When N replacing O next to the O vacancy in α-Al2O3 (C1-symmetric defect with net charge -1) is calculated with PBEsol at r2SCAN's lattice, the mean N–Al distance (defect N to 4 Al neighbours) is 1.858 Å.